{"formula": "monoclinic RbCo3O6(010) surface", "sg": "C2/m, No. 12", "case": "12.6 Å film", "xc": "GGA-PBEsol", "net magnetic moment μ [μ_B/atom]": 0.3}
{"formula": "monoclinic VSn2PtS7Te", "sg": "Cm, No. 8", "xc": "r²SCAN", "net magnetic moment μ [μ_B/atom]": 0.1}
{"formula": "monoclinic FeCr2Se4", "sg": "C2/m, No. 12", "xc": "PBEsol+SOC", "net magnetic moment μ [μ_B/atom]": 1.3}
{"formula": "tetragonal Fe2TlSe2(100) surface", "sg": "I4/mmm, No. 139", "case": "7.2 Å film", "xc": "r²SCAN", "net magnetic moment μ [μ_B/atom]": 1.4}